formula & space group & method & lightness in the CIE L*a*b* color space & CIELAB a* (+ red, − green) & b* & chroma C* \\
\hline
CaLaNi & Cmcm & DFT-r2SCAN & 79 & 3 & 4 & 5 \\
InAuCuSc & F4̄3m & DFT-r2SCAN & 77 & 3 & 8 & 9 \\
AgPd₆Mo & P4/mmm & DFT-r2SCAN & 86 & 1 & 1 & 1 \\
CuPaP₂ & I4/mmm & DFT-r2SCAN & 78 & -1 & -1 & 2 \\